* tetragonal SrPdAuIn2 [P4/nmm]: r2SCAN Pd quadrupolar coupling constant C_Q (absolute value) 93.7 MHz, maximum palladium nuclear quadrupole resonance (NQR) frequency 28.1 MHz
* trigonal RbKNaAs [P-3m1]: r2SCAN+rVV10 K quadrupolar coupling constant C_Q (absolute value) 1.21 MHz, maximum potassium nuclear quadrupole resonance (NQR) frequency 0.603 MHz, zz component of the Na electric-field-gradient tensor in its principal axis system 1.96 ×10²¹ V/m², η of the EFG at Na 0.00, Na quadrupolar coupling constant C_Q (absolute value) 4.94 MHz, maximum sodium nuclear quadrupole resonance (NQR) frequency 2.47 MHz
* monoclinic C14H14Cl2CuN2O [P21]: r2SCAN+rVV10 O quadrupolar coupling constant C_Q (absolute value) 8.29 MHz, maximum oxygen nuclear quadrupole resonance (NQR) frequency 2.37 MHz
* PbYPuO6 [P-31c]: r2SCAN+U O quadrupolar coupling constant C_Q (absolute value) 3.17 MHz, maximum oxygen nuclear quadrupole resonance (NQR) frequency 0.937 MHz
* tetragonal NiPdGa [P4/nmm]: r2SCAN Pd quadrupolar coupling constant C_Q (absolute value) 86.0 MHz, maximum palladium nuclear quadrupole resonance (NQR) frequency 25.8 MHz, zz component of the Ga electric-field-gradient tensor in its principal axis system -3.31 ×10²¹ V/m², η of the EFG at Ga 0.00, Ga quadrupolar coupling constant C_Q (absolute value) 13.7 MHz, maximum gallium nuclear quadrupole resonance (NQR) frequency 6.83 MHz
* rhombohedral Th2Al2Se [R-3m]: r2SCAN+rVV10 Al quadrupolar coupling constant C_Q (absolute value) 0.836 MHz, maximum aluminum nuclear quadrupole resonance (NQR) frequency 0.251 MHz, zz component of the Se electric-field-gradient tensor in its principal axis system -2.74 ×10²¹ V/m², η of the EFG at Se 0.00
* Zr3PdCu2 [P4/mmm]: r2SCAN Cu quadrupolar coupling constant C_Q (absolute value) 6.78 MHz, maximum copper nuclear quadrupole resonance (NQR) frequency 3.39 MHz
* SrCaLaSbO6 [P-1]: r2SCAN Ca quadrupolar coupling constant C_Q (absolute value) 3.51 MHz, maximum calcium nuclear quadrupole resonance (NQR) frequency 0.733 MHz
* SrCa2LaS4 [P2/m]: r2SCAN La quadrupolar coupling constant C_Q (absolute value) 8.79 MHz, maximum lanthanum nuclear quadrupole resonance (NQR) frequency 1.87 MHz
* C10H18AuClCuN4O4 [C2221]: r2SCAN+rVV10 Cl quadrupolar coupling constant C_Q (absolute value) 0.455 MHz, maximum chlorine nuclear quadrupole resonance (NQR) frequency 0.240 MHz
* hexagonal MgPdAg [P63/mmc]: r2SCAN Pd quadrupolar coupling constant C_Q (absolute value) 36.1 MHz, maximum palladium nuclear quadrupole resonance (NQR) frequency 10.8 MHz, zz component of the Ag electric-field-gradient tensor in its principal axis system -1.55 ×10²¹ V/m², η of the EFG at Ag 0.00
* CrMn2Fe [P4/mmm]: r2SCAN Mn quadrupolar coupling constant C_Q (absolute value) 22.8 MHz, maximum manganese nuclear quadrupole resonance (NQR) frequency 6.12 MHz, zz component of the Fe electric-field-gradient tensor in its principal axis system 0.15 ×10²¹ V/m², η of the EFG at Fe 0.00
* C4H6B12Cs2I12N2 [C2/m]: r2SCAN+rVV10 N quadrupolar coupling constant C_Q (absolute value) 3.60 MHz, maximum nitrogen nuclear quadrupole resonance (NQR) frequency 2.70 MHz
* calcite LuBO3 [R-3c]: r2SCAN B quadrupolar coupling constant C_Q (absolute value) 2.69 MHz, maximum boron nuclear quadrupole resonance (NQR) frequency 1.34 MHz, zz component of the O electric-field-gradient tensor in its principal axis system -5.75 ×10²¹ V/m², η of the EFG at O 0.90, O quadrupolar coupling constant C_Q (absolute value) 3.56 MHz, maximum oxygen nuclear quadrupole resonance (NQR) frequency 0.956 MHz
* LaPd2PtSi [I4mm]: r2SCAN Pd quadrupolar coupling constant C_Q (absolute value) 57.9 MHz, maximum palladium nuclear quadrupole resonance (NQR) frequency 16.5 MHz, zz component of the Si electric-field-gradient tensor in its principal axis system -2.41 ×10²¹ V/m², η of the EFG at Si 0.00
* hexagonal NdPdSb [P63/mmc]: r2SCAN Sb quadrupolar coupling constant C_Q (absolute value) 101 MHz, maximum antimony nuclear quadrupole resonance (NQR) frequency 30.4 MHz
* orthorhombic MoAlB4 [Immm]: r2SCAN Al quadrupolar coupling constant C_Q (absolute value) 3.37 MHz, maximum aluminum nuclear quadrupole resonance (NQR) frequency 0.982 MHz, zz component of the B electric-field-gradient tensor in its principal axis system 0.97 ×10²¹ V/m², η of the EFG at B 0.47, B quadrupolar coupling constant C_Q (absolute value) 0.957 MHz, maximum boron nuclear quadrupole resonance (NQR) frequency 0.496 MHz
* monoclinic Rb3K2NaI6 [C2/m]: r2SCAN+rVV10 Na quadrupolar coupling constant C_Q (absolute value) 0.102 MHz, maximum sodium nuclear quadrupole resonance (NQR) frequency 0.056 MHz
* monoclinic CoNiSb4 [P2/m]: r2SCAN Ni quadrupolar coupling constant C_Q (absolute value) 7.62 MHz, maximum nickel nuclear quadrupole resonance (NQR) frequency 3.81 MHz
* orthorhombic ScZrZnIn [Pmmm]: r2SCAN Zr quadrupolar coupling constant C_Q (absolute value) 4.81 MHz, maximum zirconium nuclear quadrupole resonance (NQR) frequency 1.29 MHz, zz component of the Zn electric-field-gradient tensor in its principal axis system -5.09 ×10²¹ V/m², η of the EFG at Zn 0.51, Zn quadrupolar coupling constant C_Q (absolute value) 15.0 MHz, maximum zinc nuclear quadrupole resonance (NQR) frequency 4.30 MHz
* rhombohedral NiRu2PtAl4 [R-3m]: r2SCAN Ru quadrupolar coupling constant C_Q (absolute value) 1.28 MHz, maximum ruthenium nuclear quadrupole resonance (NQR) frequency 0.385 MHz
* rhombohedral Na4Bi3InTe8 [R-3m]: r2SCAN+rVV10 In quadrupolar coupling constant C_Q (absolute value) 5.43 MHz, maximum indium nuclear quadrupole resonance (NQR) frequency 0.906 MHz
* rhombohedral Rb3InPu3S8 [R-3m]: r2SCAN+rVV10 In quadrupolar coupling constant C_Q (absolute value) 9.94 MHz, maximum indium nuclear quadrupole resonance (NQR) frequency 1.66 MHz
* orthorhombic NbMo14Al [Cmmm]: r2SCAN Al quadrupolar coupling constant C_Q (absolute value) 1.72 MHz, maximum aluminum nuclear quadrupole resonance (NQR) frequency 0.515 MHz